germanium, Ru<sub>Ge</sub> defect, at the measured lattice, charge -1, spin 1/2, about C3v symmetry, nucleus: Ge with 4 Ge at 2.44 to 2.45 Å, 6.1 Å from the atom with the most spin, mean of 3 alike | r2SCAN on HSE06 geometries (remark: sensitive to the k-mesh; rough, as it's sensitive to the k-mesh; the isotropic part lacks core polarization) | isotropic hyperfine coupling A<sub>iso</sub> of the ⁷³Ge nucleus: -24.1 MHz | anisotropic ⁷³Ge hyperfine coupling constant b (A∥ = a + 2b): -0.56 MHz